Compound	Case	Functional	Remark	Result
β-Si3N4(0001) with 6.0 NH2 and 6.0 NH per nm²	band of the less bonded N-H stretch of hydrogen-bonded NH2 bonded to Hf and Si (one mode per cell) at the reacting site before the step N-HfCl3* + NH3 → N-HfCl2(NH2)* + HCl (earlier: HfCl4 binds at N-H and loses Cl as HCl), 1.5 nm² cell	GGA-PBEsol	not checked against measurements	IR band intensity per simulation cell (electric field along the surface normal) 0.0 km/mol
amorphous SiO2 with 4.1 OH/nm²	band of the Si-O stretch of OH bonded to Si (mixed with the Si-O stretch of O bonded to Ru and Si; the higher in wavenumber of 2 such; one mode per cell) at the reacting site before the step O-H* + O-Ru(EtCp)* → (O)2Ru* + EtCpH (earlier: Ru(EtCp)(dmpd) binds at O-H and loses dmpd as Hdmpd; dmpd = 2,4-dimethylpentadienyl), cell covering 1.5 square nanometres	GGA-PBEsol	not checked against measurements; one small patch, and a learned potential made the glass	IR band intensity per simulation cell (electric field along the surface normal) 110 km/mol
hydroxylated m-HfO2(001) (7.6 μ-OH per nm²)	band of the O-H stretch of hydrogen-bonded OH bonded to two Hf (the higher in wavenumber of 2 such; one mode per cell) at the reacting site after the step O-H* + O-HfCl3* → (O)2HfCl2* + HCl (earlier: HfCl4 binds at O-H and loses Cl as HCl; one surface proton had also moved), cell covering 1.1 square nanometres	GGA-PBEsol	not checked against measurements; the product may have lower forms	IR band intensity per simulation cell (electric field along the surface normal) 2.2 km/mol
amorphous InGaZnO4 with 6.9 OH/nm²	band of the Si-H stretch of SiH2 bonded to N and O (the lower in wavenumber of 2 such; one mode per cell) at the reacting site before the step O-H* + O-SiH2(NHtBu)* → (O)2SiH2* + tBuNH2 (earlier: SiH2(NHtBu)2 binds at O-H and loses NHtBu as tBuNH2), cell covering 1.2 square nanometres	GGA-PBEsol	not checked against measurements; one small patch, and a learned potential made the glass; rough, from few k-points	absolute IR intensity A per cell (E ∥ surface, both directions summed) 20 km/mol
hydroxylated α-Al2O3(1-102), with 4.1 terminal OH and 4.1 bridging OH per nm²	band of the bend of OH bonded to Al and Hf (the lower in wavenumber of 2 such; one mode per cell) at the reacting site after the step O-H* + HfCl4 → O-HfCl3* + HCl, 1.2 nm² cell	r2SCAN+rVV10	not checked against measurements; the product may have lower forms	IR band intensity per simulation cell (electric field along the surface normal) 55 km/mol
iridium(111) carrying a quarter monolayer of oxygen in fcc hollows, (2×2)	band of the skeletal bend at CH bonded to two C and Ru (mixed with the antisymmetric Ru-C stretch of CH bonded to two C and Ru; 2 modes per cell) at the reacting site after the step RuCp2 → Ru(C5H5)* + C5H5*, cell covering 1.0 square nanometres	GGA-PBEsol	not checked against measurements; the product may have lower forms	IR band intensity per simulation cell (electric field along the surface normal) 0.3 km/mol
Rh(111) with no preadsorbed species	band of the rock of CH3 bonded to N (the highest in wavenumber of 3 such; one mode per cell) at the reacting site before the step NMe2* + H* → HNMe2 (earlier: HNMe2 dissociates at a bond to H), cell covering 1.0 square nanometres	r2SCAN+rVV10	not checked against measurements	IR band intensity per simulation cell (electric field along the surface normal) 0.7 km/mol
(NH2 + H)/Si(100)-(2×1) with one pair on every dimer and all pairs oriented alike along the row	band of the Si-N stretch of NH2 bonded to Si (2 modes per cell) at the reacting site after the step N-H* + HfCl4 → N-HfCl3* + HCl, cell covering 1.2 square nanometres	GGA-PBEsol	not checked against measurements; the product may have lower forms	IR band intensity per simulation cell (electric field along the surface normal) 4.8 km/mol
(2×2)-O/Ru(0001), 0.25 ML in hcp hollow sites	band of the symmetric W-F stretch of F bonded to W (one mode per cell) at the reacting site after the step WF6 → WF5* + F*, cell covering 1.0 square nanometres	GGA-PBEsol	not checked against measurements; the product may have lower forms	IR band intensity per simulation cell (electric field along the surface normal) 130 km/mol
Mo(110) with no preadsorbed species	band of the antisymmetric stretch of H bonded to Mo and Si (mixed with the symmetric stretch of H bonded to Mo and Si; the lower in wavenumber of 2 such; one mode per cell) at the reacting site before the step SiH2Cl* → SiH2* + Cl* (earlier: SiH2Cl2 dissociates at its bond to Cl), cell covering 1.1 square nanometres	GGA-PBEsol	not checked against measurements	IR band intensity per simulation cell (electric field along the surface normal) 0.8 km/mol